Computed values

r2SCAN meta-GGA gives Y8MnFe4Sc2GaO24 (space group P2_1/c) a largest atomic moment of 3.82 μB, a magnetisation of 0.10 T and a lead of parallel spins over the best other order of -186 meV per magnetic atom.
r2SCAN+rVV10 gives Tm4LuOsTe4 (space group P-1) (remark: 4f moments left out) a largest atomic moment of 0.05 μB and a size of the spin polarisation at Fermi level of 20 %.